{"compound": "InAlS2", "space_group": "P-1", "method": "r2SCAN-L", "formation energy [eV/atom]": -0.96}
{"compound": "ZnGa2Se3Te", "space_group": "C2, monoclinic", "method": "LDA", "formation energy [eV/atom]": -0.50}
{"compound": "CoRhAs2P2", "space_group": "Pc, monoclinic", "method": "optPBE-vdW", "remark": "doubtful: it includes the strain energy of another functional's geometry", "formation energy [eV/atom]": -0.44}
{"compound": "Ti2TaNbC2", "space_group": "P3m1, trigonal", "method": "PBEsol", "formation energy [eV/atom]": -0.63}